{"formula": "NaAuSnSe₂", "sg": "P2/c, monoclinic", "xc": "AM05", "electron effective mass [m0]": 0.33}
{"formula": "YScSb", "sg": "P4/nmm", "xc": "LDA", "DOS near E_F (about ±0.2 eV) [states/eV per atom]": 0.836}